First-principles data

crystal & system & theory & remark & nearest-neighbour Ru–Cu spacing (minimum) [Å] & Bader charge of the Ru solute [e] & expansion normal to the boundary relative to the clean boundary [Å] \\
\hline
Ru at the Σ11 (113)[1-10] symmetric tilt grain boundary in fcc Cu & substituting for Cu, 3.14 solute atoms per nm² & r2SCAN meta-GGA & the solute's site lies off the boundary plane & 2.55 & -0.23 & 0.01 \\